Compound & Space group & Functional & Volume [Å³/atom] \\
\hline
trigonal Mg$_{2}$SnZn$_{3}$S$_{3}$Se$_{3}$ & P31m & DFT (PBE) & 24.7 \\
trigonal ordered Cd$_{0.5}$Zn$_{0.5}$S & P3m1 & Stillinger-Weber (force field) & 22.2 \\